Computed values

| Compound | Case | Theory | Remark | log10(k_f/s⁻¹) at 200 °C | log10(k_f/s⁻¹) at 300 °C | log10(k_f/s⁻¹) at 400 °C |
|---|---|---|---|---|---|---|
| formation of 2 O* from surface-bound O2 on the (10-15) facet of Ru with C2H5 already adsorbed at an areal density of 5.9 nm⁻² | 1.35 nm² cell | harmonic transition-state theory on r2SCAN+rVV10//rev-vdW-DF2 | the same calculation in rev-vdW-DF2 missed its lab check on clean surfaces' barriers; it may split as it lands; the layer has a lower arrangement that the search missed; the layer rearranges into a higher form than its reference, and a lower one may exist; the search may have missed a lower arrangement of the layer | 12.0 | 12.2 | 12.4 |